First-principles data

reaction MoO2(acac)2* + H* → MoO2(acac)* + Hacac* on Mo(110) precovered with 9.1 H per nm², 1.75 nm² cell, Hacac: acetylacetone (enol), acac: acetylacetonate by harmonic transition-state theory on optB88-vdW//rev-vdW-DF2 (remark: the same calculation in rev-vdW-DF2 missed its lab check on clean surfaces' barriers; the barrier may be too high, as the path starts above the reactants' lowest state; the barrier may be too low, as DFT didn't follow the whole path; a lower path may have been missed; DFT didn't follow the whole path; may be too fast, as any rise to the separated fragments isn't counted) -> log10 of the forward rate constant in s⁻¹ (200 °C, per site at unit coverages) -11.9, log10 of the forward rate constant in s⁻¹ (300 °C, per site at unit coverages) -7.7, log10 of the forward rate constant in s⁻¹ (400 °C, per site at unit coverages) -4.7
Al(CH3)2ClF* + RhF5* → Rh(CH3)F5* + Al(CH3)ClF* step on the (110) surface of RhAl with mixed Al/Rh termination by harmonic transition-state theory on r2SCAN+rVV10//rev-vdW-DF2 (remark: the same calculation in rev-vdW-DF2 missed its lab check on barriers; only an estimate, as no saddle converged; further bonds break past the saddle) -> log10 of the forward rate constant in s⁻¹ (200 °C, per site at unit coverages) 1.1, log10 of the forward rate constant in s⁻¹ (300 °C, per site at unit coverages) 3.1, log10 of the forward rate constant in s⁻¹ (400 °C, per site at unit coverages) 4.5, log10 of the backward rate constant in s⁻¹ (300 °C, per site at unit coverages) 13.1
CH3OH* → CH3O* + H* on the Si-terminated Mo5Si3(110) surface by harmonic transition-state theory on rev-vdW-DF2 (remark: this method missed its lab check on barriers) -> log10 of the forward rate constant in s⁻¹ (200 °C) 10.0, log10 of the forward rate constant in s⁻¹ (300 °C) 10.5, log10 of the forward rate constant in s⁻¹ (400 °C) 10.8, log10 of the backward rate constant in s⁻¹ (300 °C, per site at unit coverages) -0.4, log10 of the reaction probability per collision from the gas (300 °C) -1.2
dissociation of adsorbed RhF5 into adsorbed RhF4 and F on Rh(111) by harmonic transition-state theory on optB88-vdW//rev-vdW-DF2 (remark: the same calculation in rev-vdW-DF2 missed its lab check on barriers) -> log10 of the forward rate constant in s⁻¹ (200 °C) 9.2, log10 of the forward rate constant in s⁻¹ (300 °C) 10.0, log10 of the forward rate constant in s⁻¹ (400 °C) 10.5, log10 of the backward rate constant in s⁻¹ (300 °C, per site at unit coverages) 2.7
H–P bond cleavage in PH* to form H* and P* on Ni-terminated δ-Ni2Si(100) (axis convention b < a < c) by harmonic transition-state theory on optB88-vdW//rev-vdW-DF2 (remark: the same calculation in rev-vdW-DF2 missed its lab check on barriers) -> log10 of the forward rate constant in s⁻¹ (200 °C) 12.4, log10 of the forward rate constant in s⁻¹ (300 °C) 12.6, log10 of the forward rate constant in s⁻¹ (400 °C) 12.7
the reaction cyclo[C(CC)CHCHC(CH)CHCH]* + O* → cyclo[C(C)CHCHC(CC)CHCH]* + OH* on Ru(0001) by harmonic transition-state theory on rev-vdW-DF2 (remark: this method missed its lab check on barriers) -> log10 of the forward rate constant in s⁻¹ (200 °C, per site at unit coverages) -1.4, log10 of the forward rate constant in s⁻¹ (300 °C, per site at unit coverages) 1.2, log10 of the forward rate constant in s⁻¹ (400 °C, per site at unit coverages) 3.1, log10 of the backward rate constant in s⁻¹ (300 °C, per site at unit coverages) 5.3
reaction OH* → H* + O* on Al-terminated RuAl(100) precovered with 20.5 O per nm², 1.07 nm² cell by harmonic transition-state theory on r2SCAN+rVV10//rev-vdW-DF2 (remark: the same calculation in rev-vdW-DF2 missed its lab check on clean surfaces' barriers; the surface itself rearranges; the layer rearranges into a higher form than its reference, and a lower one may exist; an adsorbed state may be short-lived; the layer has a lower arrangement that the search missed; the barrier may be too high, as the path starts above the reactants' lowest state; the saddle has no imaginary mode on a rigid slab; may include a further rebuilding of the surface) -> log10 of the forward rate constant in s⁻¹ (200 °C) -16.7, log10 of the forward rate constant in s⁻¹ (300 °C) -11.5, log10 of the forward rate constant in s⁻¹ (400 °C) -7.8
elementary step CH2N* → CH2* + N* over the nitrogen-terminated (10-11) facet of ε-phase TaN by harmonic transition-state theory on r2SCAN+rVV10//rev-vdW-DF2 (remark: the same calculation in rev-vdW-DF2 missed its lab check on barriers) -> log10 of the forward rate constant in s⁻¹ (200 °C) -4.2, log10 of the forward rate constant in s⁻¹ (300 °C) -1.1, log10 of the forward rate constant in s⁻¹ (400 °C) 1.1, log10 of the backward rate constant in s⁻¹ (300 °C, per site at unit coverages) -5.6
the reaction SiBrN(CH3)2* → N(CH3)2* + SiBr* on Si-terminated hexagonal MoSi2(10-11) by harmonic transition-state theory on r2SCAN+rVV10//rev-vdW-DF2 (remark: the same calculation in rev-vdW-DF2 missed its lab check on barriers; the saddle has no imaginary mode on a rigid slab; the surface itself rearranges) -> log10 of the forward rate constant in s⁻¹ (200 °C) 8.5, log10 of the forward rate constant in s⁻¹ (300 °C) 9.3, log10 of the forward rate constant in s⁻¹ (400 °C) 9.9, log10 of the backward rate constant in s⁻¹ (300 °C, per site at unit coverages) 7.5
the reaction SiHCl* → SiCl* + H* on Si-terminated PtSi(011) (axes b < a < c) by harmonic transition-state theory on RPBE//rev-vdW-DF2 -> log10 of the forward rate constant in s⁻¹ (200 °C) 8.9, log10 of the forward rate constant in s⁻¹ (300 °C) 9.7, log10 of the forward rate constant in s⁻¹ (400 °C) 10.2, log10 of the backward rate constant in s⁻¹ (300 °C, per site at unit coverages) 5.5
breakdown of CHCC already adsorbed on Al/Ni-terminated NiAl(110) into CH* and C2* by harmonic transition-state theory on RPBE//rev-vdW-DF2 -> log10 of the forward rate constant in s⁻¹ (200 °C) -1.0, log10 of the forward rate constant in s⁻¹ (300 °C) 1.4, log10 of the forward rate constant in s⁻¹ (400 °C) 3.1, log10 of the backward rate constant in s⁻¹ (300 °C, per site at unit coverages) 2.4
reaction Ti(CH3CH(CH3)O)2(NH2)* → Ti(CH3CH(CH3)O)2* + NH2* on N/Ti-terminated TiN(100) by harmonic transition-state theory on rev-vdW-DF2 (remark: this method missed its lab check on barriers) -> log10 of the forward rate constant in s⁻¹ (200 °C) -0.8, log10 of the forward rate constant in s⁻¹ (300 °C) 1.6, log10 of the forward rate constant in s⁻¹ (400 °C) 3.3, log10 of the backward rate constant in s⁻¹ (300 °C, per site at unit coverages) 10.0
the reaction SiCl2N(CH3)2* → SiClN(CH3)2* + Cl* on Si-terminated MnP-type RhSi(011) (axes b < a < c) by harmonic transition-state theory on rev-vdW-DF2 (remark: this method missed its lab check on barriers) -> log10 of the forward rate constant in s⁻¹ (200 °C) 10.6, log10 of the forward rate constant in s⁻¹ (300 °C) 11.0, log10 of the forward rate constant in s⁻¹ (400 °C) 11.3, log10 of the backward rate constant in s⁻¹ (300 °C, per site at unit coverages) 6.9
SiClI2* → SiClI* + I* on Ru/Si-terminated RuSi(110) with the CsCl structure by harmonic transition-state theory on optB88-vdW//rev-vdW-DF2 (remark: the same calculation in rev-vdW-DF2 missed its lab check on barriers) -> log10 of the forward rate constant in s⁻¹ (200 °C) 7.4, log10 of the forward rate constant in s⁻¹ (300 °C) 8.3, log10 of the forward rate constant in s⁻¹ (400 °C) 8.9, log10 of the backward rate constant in s⁻¹ (300 °C, per site at unit coverages) 8.8
dissociation of Al(CH3CH(CH2)CH3)3Cl* into Al(CH3CH(CH2)CH3)3* and Cl* on Al/Co-terminated CoAl(110) by harmonic transition-state theory on RPBE//rev-vdW-DF2 (remark: the program warned about an electronic state; the barrier may be too low, as DFT didn't follow the whole path) -> log10 of the forward rate constant in s⁻¹ (200 °C) 12.5, log10 of the forward rate constant in s⁻¹ (300 °C) 12.5, log10 of the forward rate constant in s⁻¹ (400 °C) 12.6, log10 of the backward rate constant in s⁻¹ (300 °C, per site at unit coverages) 10.0
reaction Al(CH3)3* → Al(CH3)2* + CH3* on Al/Sc-terminated Al3Sc(111) precovered with 8.6 Cl per nm², 1.16 nm² cell by harmonic transition-state theory on optB88-vdW//rev-vdW-DF2 (remark: the same calculation in rev-vdW-DF2 missed its lab check on clean surfaces' barriers; may be too fast, as any rise to the separated fragments isn't counted) -> log10 of the forward rate constant in s⁻¹ (200 °C) -2.2, log10 of the forward rate constant in s⁻¹ (300 °C) 0.0, log10 of the forward rate constant in s⁻¹ (400 °C) 1.6, log10 of the reaction probability per collision from the gas (300 °C, if the layer doesn't block it) -11.6
*TaCl5 + *AlI3 → *AlClI3 + *TaCl4 on Al-terminated Al3Ta(110) by harmonic transition-state theory on rev-vdW-DF2 (remark: this method missed its lab check on barriers; the path may rise further; a much lower path may exist; only an estimate, as no saddle converged; further bonds break past the saddle) -> log10 of the forward rate constant in s⁻¹ (200 °C, per site at unit coverages) -2.4, log10 of the forward rate constant in s⁻¹ (300 °C, per site at unit coverages) 0.3, log10 of the forward rate constant in s⁻¹ (400 °C, per site at unit coverages) 2.2
reaction Ni(CH2CHCH2)(Cp)* → Ni(Cp)* + CH2CHCH2* on Ni/Si-terminated NiSi(111) by harmonic transition-state theory on RPBE//rev-vdW-DF2 -> log10 of the forward rate constant in s⁻¹ (200 °C) 9.2, log10 of the forward rate constant in s⁻¹ (300 °C) 10.0, log10 of the forward rate constant in s⁻¹ (400 °C) 10.6, log10 of the backward rate constant in s⁻¹ (300 °C, per site at unit coverages) -10.7, log10 of the reaction probability per collision from the gas (300 °C) -4.0
dissociation of adsorbed CCCC into adsorbed CCC and adsorbed atomic carbon on the Si-terminated (111) surface of C54 TiSi2 by harmonic transition-state theory on RPBE//rev-vdW-DF2 (remark: the surface itself rearranges) -> log10 of the forward rate constant in s⁻¹ (200 °C) 1.3, log10 of the forward rate constant in s⁻¹ (300 °C) 3.5, log10 of the forward rate constant in s⁻¹ (400 °C) 5.0, log10 of the backward rate constant in s⁻¹ (300 °C, per site at unit coverages) 0.7
dissociation of SiH2N(C(CH3)(NCH(CH3)2))(CH(CH3)2)* into iPr-amd* and SiH2* on Si-terminated CoSi2(111), iPr-amd: N,N'-diisopropylacetamidinate by harmonic transition-state theory on rev-vdW-DF2 (remark: this method missed its lab check on barriers) -> log10 of the forward rate constant in s⁻¹ (200 °C) 5.2, log10 of the forward rate constant in s⁻¹ (300 °C) 6.5, log10 of the forward rate constant in s⁻¹ (400 °C) 7.5, log10 of the backward rate constant in s⁻¹ (300 °C, per site at unit coverages) 6.8
CH4(a) → CH3(a) + H(a) on the Si-terminated (112) face of the tetragonal polymorph of WSi2 by harmonic transition-state theory on optB88-vdW//rev-vdW-DF2 (remark: the same calculation in rev-vdW-DF2 missed its lab check on barriers) -> log10 of the forward rate constant in s⁻¹ (200 °C) -4.7, log10 of the forward rate constant in s⁻¹ (300 °C) -2.1, log10 of the forward rate constant in s⁻¹ (400 °C) -0.3, log10 of the backward rate constant in s⁻¹ (300 °C, per site at unit coverages) -7.4, log10 of the reaction probability per collision from the gas (300 °C) -13.1
reaction Al(acac)(CH3)2* → Al(CH3)2* + acac* on Al-terminated θ-CuAl2(001), acac: acetylacetonate by harmonic transition-state theory on rev-vdW-DF2 (remark: this method missed its lab check on barriers) -> log10 of the forward rate constant in s⁻¹ (200 °C) 3.6, log10 of the forward rate constant in s⁻¹ (300 °C) 5.2, log10 of the forward rate constant in s⁻¹ (400 °C) 6.3, log10 of the reaction probability per collision from the gas (300 °C) 0.0
reaction Ir(cyclo[CCH2CH2CHCHCH2CH2CH])(Cp)* → Ir(Cp)* + cyclo[CCH2CH2CHCHCH2CH2CH]* on Ir(111) by harmonic transition-state theory on r2SCAN+rVV10//rev-vdW-DF2 (remark: the same calculation in rev-vdW-DF2 missed its lab check on barriers; no saddle was found on the path) -> log10 of the forward rate constant in s⁻¹ (200 °C) -1.0, log10 of the forward rate constant in s⁻¹ (300 °C) 1.8, log10 of the forward rate constant in s⁻¹ (400 °C) 3.7, log10 of the backward rate constant in s⁻¹ (300 °C, per site at unit coverages) 0.9
reaction Mo((CH3)3CNH)((CH3)3CN)(NH)* → Mo((CH3)3CNH2)((CH3)3CN)N* on Mo/N-terminated β-Mo2N(001) by harmonic transition-state theory on r2SCAN+rVV10//rev-vdW-DF2 (remark: the same calculation in rev-vdW-DF2 missed its lab check on barriers) -> log10 of the forward rate constant in s⁻¹ (200 °C) -8.1, log10 of the forward rate constant in s⁻¹ (300 °C) -4.4, log10 of the forward rate constant in s⁻¹ (400 °C) -1.8, log10 of the backward rate constant in s⁻¹ (300 °C) 2.4
formation of cyclo[C(CHCH3)CHCHCHCH]* and OH* from adsorbed ethylcyclopentadienyl and O* on Ni(111) by harmonic transition-state theory on rev-vdW-DF2 (remark: this method missed its lab check on barriers; the barrier may be too low, as DFT didn't follow the whole path) -> log10 of the forward rate constant in s⁻¹ (200 °C, per site at unit coverages) 3.8, log10 of the forward rate constant in s⁻¹ (300 °C, per site at unit coverages) 5.4, log10 of the forward rate constant in s⁻¹ (400 °C, per site at unit coverages) 6.5, log10 of the backward rate constant in s⁻¹ (300 °C, per site at unit coverages) 4.6
reaction Co(iPr-amd)* + H* → Co* + HiPr-amd* on Co/Si-terminated CoSi(100), HiPr-amd: N,N'-diisopropylacetamidine, iPr-amd: N,N'-diisopropylacetamidinate by harmonic transition-state theory on RPBE//rev-vdW-DF2 (remark: only an estimate, as no saddle converged) -> log10 of the forward rate constant in s⁻¹ (200 °C, per site at unit coverages) -4.1, log10 of the forward rate constant in s⁻¹ (300 °C, per site at unit coverages) -0.9, log10 of the forward rate constant in s⁻¹ (400 °C, per site at unit coverages) 1.4, log10 of the backward rate constant in s⁻¹ (300 °C, per site at unit coverages) 6.2
the reaction BCl* → B* + Cl* on W(110) by harmonic transition-state theory on RPBE//rev-vdW-DF2 -> log10 of the forward rate constant in s⁻¹ (200 °C) 4.8, log10 of the forward rate constant in s⁻¹ (300 °C) 6.0, log10 of the forward rate constant in s⁻¹ (400 °C) 7.0, log10 of the backward rate constant in s⁻¹ (300 °C, per site at unit coverages) 4.4
SiCl3F* → SiCl2F* + Cl* on the Si-terminated NbSi2(10-12) surface by harmonic transition-state theory on optB88-vdW//rev-vdW-DF2 (remark: the same calculation in rev-vdW-DF2 missed its lab check on barriers) -> log10 of the forward rate constant in s⁻¹ (200 °C) 6.3, log10 of the forward rate constant in s⁻¹ (300 °C) 7.3, log10 of the forward rate constant in s⁻¹ (400 °C) 8.0, log10 of the backward rate constant in s⁻¹ (300 °C, per site at unit coverages) -0.9, log10 of the reaction probability per collision from the gas (300 °C) -4.8
reaction Ir(acac)(CO)2* → Ir(CO)2* + acac* on Si-terminated IrSi(011) (axes b < a < c), acac: acetylacetonate by harmonic transition-state theory on optB88-vdW//rev-vdW-DF2 (remark: the same calculation in rev-vdW-DF2 missed its lab check on barriers) -> log10 of the forward rate constant in s⁻¹ (200 °C) 13.0, log10 of the forward rate constant in s⁻¹ (300 °C) 13.1, log10 of the forward rate constant in s⁻¹ (400 °C) 13.1, log10 of the backward rate constant in s⁻¹ (300 °C, per site at unit coverages) 3.5, log10 of the reaction probability per collision from the gas (300 °C) 0.0
Hf(NH)I3* → Hf(HI)NI2* on Hf/N-terminated HfN(100) by harmonic transition-state theory on r2SCAN+rVV10//rev-vdW-DF2 (remark: the same calculation in rev-vdW-DF2 missed its lab check on barriers; the program warned about an electronic state) -> log10 of the forward rate constant in s⁻¹ (200 °C) -22.8, log10 of the forward rate constant in s⁻¹ (300 °C) -16.4, log10 of the forward rate constant in s⁻¹ (400 °C) -11.9, log10 of the backward rate constant in s⁻¹ (300 °C) 10.8
reaction ZrBr4* → ZrBr3* + Br* on Si-terminated ZrSi2(021) (axes c < a < b) by harmonic transition-state theory on RPBE//rev-vdW-DF2 -> log10 of the forward rate constant in s⁻¹ (200 °C) 10.7, log10 of the forward rate constant in s⁻¹ (300 °C) 11.0, log10 of the forward rate constant in s⁻¹ (400 °C) 11.2, log10 of the backward rate constant in s⁻¹ (300 °C, per site at unit coverages) 4.4, log10 of the reaction probability per collision from the gas (300 °C) -6.8
reaction Ti(N(CH3)2)2(C2H5)Cl* → Ti(N(CH3)2)2(C2H4)Cl* + H* on Al-terminated Al3Ti(110) by harmonic transition-state theory on r2SCAN+rVV10//rev-vdW-DF2 (remark: the same calculation in rev-vdW-DF2 missed its lab check on barriers; further bonds break past the saddle) -> log10 of the forward rate constant in s⁻¹ (200 °C) 7.6, log10 of the forward rate constant in s⁻¹ (300 °C) 8.5, log10 of the forward rate constant in s⁻¹ (400 °C) 9.1, log10 of the backward rate constant in s⁻¹ (300 °C, per site at unit coverages) 11.9